Task: estimate the r²SCAN result for trigonal Mg1 Se2 Te1 Zn2 (space group P3m1).
Answer: a-axis lattice constant 4.177 Å and lattice constant c 20.58 Å

Q: What does r²SCAN+rVV10 give for Se substituting for S (site 2 of 3) in NbW2S3Te3 (space group Cm) (1 in 9)?
A: The a-axis lattice constant is 13.68 Å, the lattice parameter b is 3.427 Å, the lattice constant c is 10.50 Å, the average nearest-neighbor distance at the 3-coordinate dopant site is 2.550 Å and the relative change in volume per atom is 0.467 %.

Task: estimate the r²SCAN result for Te replacing Se (Te(Se)) (site 1 of 2) in monoclinic Sb1 Sc5 Se4 (space group C2/m) (1 out of 12).
Answer: a-axis lattice constant 6.840 Å, lattice parameter b 19.72 Å, lattice constant c 3.937 Å, average nearest-neighbor distance at the 6-coordinate dopant site 2.948 Å and relative change in volume per atom 1.542 %

Q: What does r²SCAN give for Cu replacing Co (Cu(Co)) in cubic Co1 V3 (space group Pm-3n) (1 out of 8)?
A: The a-axis lattice constant is 4.623 Å, the average nearest-neighbor distance at the 12-coordinate dopant site is 2.612 Å and the relative change in volume per atom is 0.506 %.

Q: What does r²SCAN give for Y6AlTe2 (space group P-62m)?
A: The a-axis lattice constant is 8.298 Å and the lattice constant c is 4.266 Å.

Task: estimate the r²SCAN result for Sc replacing Zr (Sc(Zr)) in orthorhombic Al3 Zn3 Zr2 (space group Pmmm) (1 out of 8).
Answer: a-axis lattice constant 4.051 Å, lattice parameter b 4.076 Å, lattice constant c 8.053 Å, average nearest-neighbor distance at the 12-coordinate dopant site 2.861 Å and relative change in volume per atom 0.022 %

Task: estimate the r²SCAN+rVV10 result for Bi replacing Pt (Bi(Pt)) (next to 6 Te) in trigonal Pt3 Se6 Te2 V1 (space group P-3m1) (1 out of 9).
Answer: a-axis lattice constant 3.715 Å, lattice constant c 23.45 Å, average nearest-neighbor distance at the 6-coordinate dopant site 2.983 Å and relative change in volume per atom 6.531 %

Task: estimate the r²SCAN result for hexagonal Mn (space group P63/mmc).
Answer: a-axis lattice constant 2.458 Å and lattice constant c 7.958 Å

Task: estimate the r²SCAN result for Ti replacing Si (Ti(Si)) in CsCl-type RuSi (space group Pm-3m) (1 out of 16).
Answer: a-axis lattice constant 2.922 Å, average nearest-neighbor distance at the 8-coordinate dopant site 2.569 Å and relative change in volume per atom 0.849 %

Task: estimate the r²SCAN result for Ti replacing Ca (Ti(Ca)) in hexagonal Bi2 Ca3 Sb1 (space group P63/mcm) (x_Ti = 5.56%) (remark: doubtful: the k-mesh, or the interpolation on it, may be too coarse).
Answer: a-axis lattice constant 8.352 Å, lattice constant c 6.622 Å, average nearest-neighbor distance at the 6-coordinate dopant site 2.984 Å and relative change in volume per atom -2.401 %

Task: estimate the r²SCAN result for cubic Ca1 Ge1 Li2 (space group Fm-3m).
Answer: a-axis lattice constant 6.589 Å, D_calc 2.939 g/cc, mean NN distance 2.853 Å and shortest interatomic distance 2.853 Å

Task: estimate the r²SCAN result for tetragonal Ca1 Cl3 Rb1 (space group I4/mcm).
Answer: a-axis lattice constant 7.440 Å, lattice constant c 10.90 Å, D_calc 2.552 g/cc, mean NN distance 2.845 Å and shortest interatomic distance 2.709 Å

Task: estimate the r²SCAN result for Ti replacing vanadium (Ti(V)) in hexagonal Rh6 V1 W1 (space group P-6m2) (1 out of 6).
Answer: a-axis lattice constant 5.429 Å, lattice constant c 4.320 Å, average nearest-neighbor distance at the 12-coordinate dopant site 2.711 Å and relative change in volume per atom 0.284 %

Q: What does r²SCAN give for monoclinic As1 Sb3 Sn2 Zn2 (space group C2)?
A: The a-axis lattice constant is 13.86 Å, the lattice parameter b is 6.214 Å and the lattice constant c is 6.205 Å.

Task: estimate the r²SCAN result for W11Mo5 (space group Pm).
Answer: a-axis lattice constant 6.326 Å, lattice parameter b 6.327 Å and lattice constant c 6.328 Å

Task: estimate the r²SCAN result for BaLaFeNbO6 (space group I-4).
Answer: a-axis lattice constant 5.660 Å and lattice constant c 8.182 Å

Q: What does PBEsol give for K substituting for Sr in SrCa2YPt (space group P2/m) (1 in 6)?
A: The a-axis lattice constant is 5.424 Å, the lattice parameter b is 5.686 Å, the lattice constant c is 5.687 Å, the average nearest-neighbor distance at the 12-coordinate dopant site is 3.995 Å and the relative change in volume per atom is 0.423 %.

Task: estimate the r²SCAN result for As replacing Se (As(Se)) (site 1 of 2) in trigonal Mg1 Se4 Te2 Zn5 (space group P31m) (1 out of 12).
Answer: a-axis lattice constant 7.152 Å, lattice constant c 6.835 Å, average nearest-neighbor distance at the 4-coordinate dopant site 2.430 Å and relative change in volume per atom -0.125 %

Task: estimate the r²SCAN result for rhombohedral Mg5 O8 Zn3 (space group R-3m).
Answer: a-axis lattice constant 2.990 Å and lattice constant c 58.62 Å

Q: What does r²SCAN give for P replacing B (P(B)) in tetragonal B1 Mn2 (space group I4/mcm) (1 out of 8)?
A: The a-axis lattice constant is 5.075 Å, the lattice constant c is 4.099 Å, the average nearest-neighbor distance at the 10-coordinate dopant site is 2.203 Å and the relative change in volume per atom is 2.797 %.

Task: estimate the r²SCAN result for Co replacing Ni (Co(Ni)) in rhombohedral Cu2 Ir1 Ni1 Sc4 (space group R-3m) (1 out of 4).
Answer: a-axis lattice constant 4.532 Å, lattice constant c 22.20 Å, average nearest-neighbor distance at the 8-coordinate dopant site 2.749 Å and relative change in volume per atom -0.299 %

Task: estimate the r²SCAN result for monoclinic Cd6 Se3 Te4 Zn1 (space group Cm).
Answer: a-axis lattice constant 14.81 Å, lattice parameter b 4.466 Å, lattice constant c 13.36 Å and conventional-cell β 95.69 °

Q: What does PBEsol give for Ag substituting for Mn (next to 4 Co and 4 Mn) in inverse Heusler Mn2CoGa (space group F-43m) (1 in 16) (remark: doubtful)?
A: The a-axis lattice constant is 5.708 Å, the average nearest-neighbor distance at the 8-coordinate dopant site is 2.541 Å and the relative change in volume per atom is 2.353 %.

Task: estimate the r²SCAN result for Ni replacing Pt (Ni(Pt)) (site 1 of 5) in tetragonal In1 Pt12 Sn3 (space group P4/mmm) (1 out of 24).
Answer: a-axis lattice constant 4.013 Å, lattice constant c 16.03 Å, average nearest-neighbor distance at the 12-coordinate dopant site 2.806 Å and relative change in volume per atom -0.747 %

Q: What does r²SCAN give for Ga substituting for In (next to 2 As and 2 Te) in AgIn3As2Te2 (space group P-4m2) (1 in 12)?
A: The a-axis lattice constant is 4.416 Å, the lattice constant c is 12.65 Å, the average nearest-neighbor distance at the 4-coordinate dopant site is 2.586 Å and the relative change in volume per atom is -1.309 %.

Task: estimate the r²SCAN result for Si replacing Ge (Si(Ge)) in tetragonal Ge1 Ti1 V1 (space group P4/nmm) (1 out of 8).
Answer: a-axis lattice constant 3.567 Å, lattice constant c 7.021 Å, average nearest-neighbor distance at the 9-coordinate dopant site 2.570 Å and relative change in volume per atom -0.500 %

Q: What does r²SCAN give for I replacing Cl (I(Cl)) in monoclinic Cl2 Mg1 O8 (space group P21/c) (1 out of 8)?
A: The a-axis lattice constant is 4.934 Å, the lattice parameter b is 8.559 Å, the lattice constant c is 7.972 Å, the average nearest-neighbor distance at the 4-coordinate dopant site is 1.766 Å and the relative change in volume per atom is 3.423 %.

Q: What does r²SCAN give for macedonite (PbTiO3)?
A: The a-axis lattice constant is 3.868 Å and the lattice constant c is 4.357 Å.
In experiments on it, a = 3.889 Å (macedonite, tetragonal).

Q: What does r²SCAN give for Al replacing Cd (Al(Cd)) (site 3 of 4) in monoclinic Cd4 Se1 Te4 Zn1 (space group Cm) (x_Al = 12.5%)?
A: The a-axis lattice constant is 14.85 Å, the lattice parameter b is 4.530 Å, the lattice constant c is 11.05 Å, the average nearest-neighbor distance at the 4-coordinate dopant site is 2.674 Å and the relative change in volume per atom is 0.087 %.

Task: estimate the rVV10 result for triclinic Ge1 S1 Se3 Sn1 (space group P-1).
Answer: a-axis lattice constant 3.778 Å, lattice parameter b 6.561 Å and lattice constant c 12.39 Å

Q: What does r²SCAN+D3(BJ) give for 1T-SnSe2 (space group P-3m1)?
A: The a-axis lattice constant is 3.826 Å and the lattice constant c is 6.220 Å.
Experiment gives it a = 3.81, c = 6.14 Å (single crystal).

Task: estimate the r²SCAN result for monoclinic Cd2 S3 Se3 Zn4 (space group Pm).
Answer: a-axis lattice constant 6.987 Å, lattice parameter b 3.987 Å and lattice constant c 9.891 Å